First-principles data

amorphous SiO2 surface bearing 4.1 OH groups per nm², reaction WF6 → WF5* + F* at a full inhibitor layer of (dimethylamino)trimethylsilane (bound by SiMe3(NMe2) + H* → SiC3H9* + C2H7N; 2.8 per nm²), 1.45 nm² surface unit cell, gas-phase pressure of 10 Pa
functional: transition-state theory on HSE06-D3(BJ)//r2SCAN+rVV10
remark: not checked against measurements; from a constrained structure, not a true saddle; includes a rearrangement of the surface; one patch of a glass that a learned potential made; the slab has a lower form; with estimated vibrations
log10[k(400 °C)/s⁻¹] for the adsorbed precursor state reacting: 2.7